hybrid DFT (HSE06) predicts that a Si vacancy with added H near the interface of SiO2 on 4H-SiC(11-20) (2.3 Å into the 4H-SiC from interface 1) (remark: one site in one model; this method missed its lab check) has a transition level above valence band of 4H-SiC (-1/-2) of 2.45 eV and a transition level above valence band of 4H-SiC (-2/-3) of 3.04 eV.